DFT results

We ran r²SCAN molecular dynamics on the recoil ejection of Al from the surface of bare Al(100) slab (kick 50° from the outward normal at a random open azimuth to the Al atom, which has 8 Al-Al bonds to the surface and is outermost, 1.27 nm² cell at 0 K, one trajectory after a recoil of 7.923 eV) and found that its rise of the Al (at 81.27 fs) is 3.53 Å, its rise of the Al (at 98.91 fs) is 4.03 Å and its rise of the Al (at 121.01 fs) is 4.51 Å.
When H at the O position in α-beryllium monoxide (net charge +1 per defect, number density 1 x 10^20/cm^3, scattering by free charge carriers excluded) is calculated with PBEsol (partly with r²SCAN force constants) + T-matrix and Boltzmann transport (remark: the same calculation in r2SCAN missed its lab check on dopants that give free carriers), the mean phonon-defect scattering rate from the mass change alone (3 THz) is 0.13 ns⁻¹, the mean phonon-defect scattering rate from the mass change alone (4 THz) is 0.39 ns⁻¹, the mean phonon-defect scattering rate from the mass change alone (6 THz) is 1.7 ns⁻¹, the mean phonon-defect scattering rate from the mass change alone (8 THz) is 4.7 ns⁻¹, the mean phonon-defect scattering rate from the mass change alone (12 THz) is 30 ns⁻¹ and the mean phonon-defect scattering rate from the mass change alone (16 THz) is 51 ns⁻¹.
We ran scalar-relativistic Hartree-Fock on the isolated neutral B–Na diatomic system (lowest electronic state found, relative to the separated-atom limit) (remark: not checked against measurements) and found that its interaction energy (0.05 Å apart) is 11366.9 eV, its interaction energy (0.07 Å apart) is 7282.6 eV, its interaction energy (0.1 Å apart) is 4363.4 eV, its interaction energy (0.125 Å apart) is 3071.8 eV, its interaction energy (0.15 Å apart) is 2258.9 eV and its interaction energy (0.2 Å apart) is 1344.9 eV.
We ran TASK on an O vacancy near the interface of SiO2 on 4H-SiC, polar (0001)/(000-1) faces (0.9 Å into the amorphous SiO2 from interface 1, the Si face (0001) of 4H-SiC against SiO2, site bonded to 2 Si) (remark: one site in one model; one charge is only metastable; the same calculation in HSE06 missed its lab check) and found that its transition level above valence band of 4H-SiC (+2/0) is -0.18 eV and its transition level above valence band of 4H-SiC (+1/0) is -0.55 eV.
We ran B3LYP-D4/C-PCM with no outer waters on aqueous [Mn(NH3)5(H2O)]²⁺ (octahedral, sextet) and found that its highest harmonic wavenumber is 3836 cm-1.
We ran HSE06 hybrid DFT on a Ni interstitial defect in calcium difluoride (#225) (remark: a lower state may be missing; less sure for a partly filled d or f shell; the carriers may be the host's own; a charge may not be stable; the host's gap may be too narrow; this method missed its lab check) and found that its transition level above valence band (+3/+2) is 0.53 eV and its transition level below conduction band (+3/+2) is 8.91 eV.
When SiH3Cl on the Si-precovered (16.9 atoms nm⁻²), Si-terminated tetragonal MoSi2(112) surface (lateral cell area: 1.24 nm²) is calculated with rev-vdW-DF2 (remark: this method missed its lab check on clean surfaces; the surface itself rearranges; the layer rearranges into a lower form than its reference; the layer has a lower arrangement that the search missed), the adsorption energy (negative if bound) is -0.38 eV and the change in adsorption energy from the clean surface (positive if weaker) is -0.04 eV.
When Al0.75Sc0.25N:Mg (layered hexagonal, planarity enforced, Mg = 12.5% of cations, compensating V_N = 4.17% of N sites) (no applied stress, one SQS realization with cell contents Al30Sc12Mg6N46) is calculated with DFT (PBEsol) (remark: not checked against measurements), the energy relative to the wurtzite phase is 15.9 meV per formula unit.
We ran r²SCAN-D4//ωB97X-D3(BJ) on the gas-phase dissociative ionization e⁻ + BMe2F → BMe2 + F⁺ + 2 e⁻ (remark: not checked against measurements) and found that its thermochemical threshold energy at 0 K is 24.65 eV.
We ran r²SCAN+rVV10 on polar orthorhombic (Pca21) Hf0.5Zr0.5O2 with Be on 3.12% of the cation sites and compensating vacancies on 1.56% of the O sites (stress-free, one quasi-random Zr16Hf15BeO63 cell, uniform polarization reversal through the tetragonal structure) (remark: this method missed its lab check; real films switch at far lower fields) and found that its intrinsic coercive field from the path's steepest slope (forward) is 13.0 MV/cm and its intrinsic coercive field from the path's steepest slope (backward) is 10.3 MV/cm.
We ran RPBE on the Σ55 (756)[11-2] symmetric tilt grain boundary in fcc Cu (remark: the same calculation in r2SCAN missed its lab check) and found that its grain boundary energy is 0.598 J/m².
When an O atom (bonded to 2 In and 1 Ga; 2.41 Å from the defect) at interstitial H (charge +1; as a hydroxyl; nearest metals In at 2.6 Å, In at 2.7 Å, In at 2.7 Å, Ga at 2.9 Å and In at 3.0 Å) in amorphous multicomponent oxide with In, Ga and Zn cations in a mole ratio of 10:1:1 is calculated with r2SCAN meta-GGA (remark: such values missed their lab check; a learned potential made the glass; the sign means little, as η is near 1), the quadrupole coupling C_Q of ¹⁷O is 3.90 MHz and the field-gradient asymmetry η is 0.94.
When a Ga atom (neighbours O at 1.85, 1.85 and 1.86 Å; H at 1.63 Å; nearest metal Zn at 3.17 Å; 1.63 Å from the defect) at an O vacancy holding one H (charge +1; as H on metal; the missing O was bonded to 2 Ga and 1 Zn; nearest metals Ga at 1.8 Å, Zn at 2.0 Å, Ga at 2.8 Å, Zn at 3.2 Å and In at 3.3 Å) in amorphous InGaZnO4 is calculated with LAK ΔSCF on r²SCAN geometries (remark: not checked against measurements; a learned potential made the glass; without the cell's charged background, about 0.2 eV higher per unit of positive charge), the core-level Ga 2p binding-energy shift (relative to its element's mean in the defect-free film) is 0.41 eV.
When a surface Mo atom (bonded to 10 Mo, and to O of the adsorbate; level with the adsorbate-free surface's top heavy atom; one of 2 alike) beside reacted H2O (split into OH (on Mo) and H (on Mo)) on clean (110) surface of molybdenum (surface coverage 0.89 nm⁻²) is calculated with PBEsol ΔSCF on r²SCAN+rVV10 geometries (remark: other products may be lower), the core-level Mo 3d5/2 binding energy (from the Fermi level, calibrated to one measured line) is 227.80 eV and the core-level Mo 3d5/2 binding-energy shift (relative to the substrate's own line) is -0.09 eV.
When Ti(HI)NI(ads) → TiNI(ads) + HI(ads) on mixed-terminated (N/Ti) TiN(100) is calculated with harmonic transition-state theory on RPBE//rev-vdW-DF2, the log10 of the forward rate constant in s⁻¹ (200 °C) is 8.1, the log10 of the forward rate constant in s⁻¹ (300 °C) is 8.9, the log10 of the forward rate constant in s⁻¹ (400 °C) is 9.5 and the log10 of the backward rate constant in s⁻¹ (300 °C, per site at unit coverages) is 11.7.
We ran r²SCAN-D4//ωB97X-D3(BJ) on the SbFBr + F⁺ + 2e⁻ channel in the electron ionization of gas-phase SbF2Br (remark: not checked against measurements) and found that its thermochemical threshold energy at 0 K is 22.28 eV.
When the reaction N-H* + HfCp(NMe2)3 → N-Hf(C5H5)(NMe2)2* + HNMe2 (HfCp(NMe2)3 = (cyclopentadienyl)tris(dimethylamido)hafnium) at a full inhibitor layer of 1,2,4-triazole (bound by triazole + NH2* → C2H2N3* + NH3; 3.4 per nm²) on amorphous Si3N4, surface groups: 4.3 NH2/nm² + 4.3 NH/nm² (supercell area 1.16 nm², p_gas = 10 Pa) is calculated with transition-state theory on HSE06-D3(BJ)//r²SCAN+rVV10 (remark: not checked against measurements; an unconfirmed saddle; its edge-sharing tetrahedra may be unusually reactive; one patch of a glass that a learned potential made; the slab has a lower form; with estimated vibrations), the Arrhenius activation energy of the reaction from the adsorbed state (250 °C) is 0.64 eV, the log10 of the rate constant of the reaction from the adsorbed state in s⁻¹ (250 °C) is 6.9 and the log10 of the reaction probability per collision (250 °C) is -6.8.
When the gas-phase reaction WCl5 + Si(OH)(OSiH3)3 → W(OSi(OSiH3)3)Cl4 + HCl (second reactant: a molecular model of a lone silanol; surface modeled: silica) is calculated with transition-state theory with Eckart tunneling on PBE0-D3(BJ)//ωB97X-D3(BJ) (remark: not checked against measurements; overstated, as the saddle lies below the reactants; strong spin-orbit coupling is left out), the log10 of the rate constant in cm³ molecule⁻¹ s⁻¹ (100 °C, high-pressure limit) is -14.7, the log10 of the rate constant in cm³ molecule⁻¹ s⁻¹ (200 °C, high-pressure limit) is -15.1, the log10 of the rate constant in cm³ molecule⁻¹ s⁻¹ (300 °C, high-pressure limit) is -15.4 and the log10 of the rate constant in cm³ molecule⁻¹ s⁻¹ (400 °C, high-pressure limit) is -15.5.
We ran HSE06 hybrid DFT on an O atom (bonded to 2 Hf at 2.04 to 2.17 Å and 1 In at 2.32 Å; 0.3 Å into the amorphous In2O3 from the interface) in a stack of amorphous HfO2 on an amorphous In2O3 substrate (remark: one small model of the interface) and found that its intrinsic-atomic-orbital (IAO) charge of O (ground state) is -0.78 e.
When Pt on Hf's site in HfZrO4 (Pc) (an ordered alloy, in its lowest form at each charge) is calculated with DD-r²SCAN (remark: not checked against measurements), the relaxation volume (charge -1, Fermi level at the valence band top) is 1.6 Å³ and the relaxation volume (charge -1, Fermi level at the conduction band bottom) is -0.5 Å³.
When a Pt interstitial defect in diamond cubic elemental silicon (#227) (charge +1, spin 1/2, about C2h symmetry, nucleus: Si with 4 Si at 2.32 to 2.37 Å, 3.91 Å from the atom with the most spin, mean of 4 alike) is calculated with DD-PBE0 on HSE06 geometries (remark: probably depends on the cell's size; the isotropic part lacks core polarization), the isotropic ²⁹Si hyperfine coupling a is -0.74 MHz and the axial ²⁹Si hyperfine coupling b (A∥ = a + 2b) is -2.32 MHz.
When OH on Se's site in free-standing monolayer 2H-WSe2 is calculated with r²SCAN+rVV10 with spin–orbit coupling (remark: such values missed their lab check), the transition level above valence band (+1/0) is 0.92 eV, the transition level below conduction band (+1/0) is 0.49 eV, the transition level relative to the vacuum level (+1/0) is -4.17 eV, the transition level above valence band (0/-1) is 1.47 eV, the transition level below conduction band (0/-1) is -0.06 eV and the transition level relative to the vacuum level (0/-1) is -3.62 eV.
When the gas-phase dissociative ionization e⁻ + BH(PH3) → B(PH3) + H⁺ + 2 e⁻ is calculated with B2GP-PLYP-D3(BJ)//ωB97X-D3(BJ) (remark: not checked against measurements; a ground state's spin is unsure), the thermochemical threshold energy at 0 K is 17.49 eV.
When a pair made of a H interstitial defect and a missing Si atom in zinc-blende SiGe (chemically ordered alloy, most stable configuration at every charge state) is calculated with HSE06 hybrid DFT (remark: not checked against measurements), the change in formation energy at a hydrostatic volume change of -1.5% (charge 0) is -63 meV, the change in formation energy at a hydrostatic volume change of +1.5% (charge 0) is 43 meV, the change in formation energy at -2% biaxial strain in the (001) plane in the most favourable orientation (charge 0) is -380 meV, the change in formation energy at +2% biaxial strain in the (001) plane in the most favourable orientation (charge 0) is -60 meV, the change in formation energy at -1% strain under uniaxial stress along [110] in the most favourable orientation (charge 0) is -160 meV and the change in formation energy at +1% strain under uniaxial stress along [110] in the most favourable orientation (charge 0) is -25 meV.
When the aqueous equilibrium [GaCl(H2O)5]²⁺ ⇌ [GaCl(OH)(H2O)4]⁺ + H⁺ is calculated with ωB97M-V/C-PCM//B3LYP-D4 with no outer waters and a literature proton hydration energy (remark: the same calculation in ωB97M-V/SMD missed its lab check), the pKa at 25 °C is -7.8.
We ran HSE06 ΔSCF on r²SCAN geometries on a pair made of P at the Si position and F at the C position in 4H-carborundum (4H polytype, charge 0, on the Si site with 4 C at 1.89 to 1.90 Å and the C site with 4 Si at 1.89 Å, atom: F with 2 Si at 1.62 to 1.95 Å, part of the defect) (remark: such values missed their lab check, which had only other elements) and found that its core-level F 1s binding-energy shift (relative to F on C's site at charge +1) is -1.29 eV.
We ran ωB97M-V//ωB97X-D3(BJ) on gaseous GeMeI (name: iodo(methyl)germanium) and found that its change in the cation's energy on relaxing from the neutral's geometry is -0.30 eV and its change in the anion's energy on relaxing from the neutral's geometry is -0.20 eV.
When a N interstitial defect in m-zirconium oxide is calculated with DD-RSH-CAM (remark: a lower state may be missing; this method missed its lab check), the transition level above valence band (+3/+2) is 1.83 eV, the transition level below conduction band (+3/+2) is 4.46 eV, the transition level above valence band (+2/+1) is 2.97 eV and the transition level below conduction band (+2/+1) is 3.32 eV.
We ran ωB97X-D3(BJ) on the protolysis reaction ScCl3(g) + (CH3)3CNH2(g) → Sc((CH3)3CNH)Cl2(g) + HCl(g) and found that its Sc-N distance (new bond in the first product) is 1.94 Å, its Sc-N Mayer bond order (new bond in the first product) is 1.00, its Hirshfeld charge on the Sc in the first product is 0.57 e, its H-Cl distance (new bond in the second product) is 1.28 Å and its H-Cl Mayer bond order (new bond in the second product) is 0.99.
We ran transition-state theory on r²SCAN+rVV10 on the reaction [C4H9O3P]H* + MoCl5 → [C4H9O3P]MoCl4* + HCl at a full inhibitor layer of butylphosphonic acid (bound by BuPO3H2 + OH* → PC4H10O3* + H2O; 5.4 per nm²) on a-Al2O3 with an OH site density of 7.2 sites/nm² (supercell area 1.11 nm², p_gas = 10 Pa) (remark: not checked against measurements; a chelated product may be lower; from a constrained structure, not a true saddle; one patch of a glass that a learned potential made; the reference layer relaxed to a lower form; the slab has a lower form; the true top may be higher; with estimated vibrations) and found that its log10 of the net rate per site in s⁻¹, ignoring competing reactions (250 °C) is -13.7, its log10 of the net rate per site in s⁻¹, ignoring competing reactions (400 °C) is -11.2 and its log10 of the net rate per site in s⁻¹, ignoring competing reactions (550 °C) is -9.6.
When the gas-phase reaction ReI3 → ReI2 + I is calculated with a collision-limit estimate on r²SCAN-D4//PBE0-D3(BJ) (remark: not checked against measurements), the log10 of an upper bound on the high-pressure rate constant in s⁻¹ (200 °C) is -8.8, the log10 of an upper bound on the high-pressure rate constant in s⁻¹ (300 °C) is -4.6 and the log10 of an upper bound on the high-pressure rate constant in s⁻¹ (400 °C) is -1.7.
We ran scalar-relativistic MP2 on the isolated neutral C–Sc diatomic system (lowest electronic state found, relative to the separated-atom limit) (remark: not checked against measurements) and found that its interaction energy (0.1 Å apart) is 9322.1 eV, its interaction energy (0.125 Å apart) is 6552.1 eV, its interaction energy (0.15 Å apart) is 4842.0 eV, its interaction energy (0.2 Å apart) is 2872.4 eV, its interaction energy (0.25 Å apart) is 1811.1 eV and its interaction energy (0.3 Å apart) is 1197.6 eV.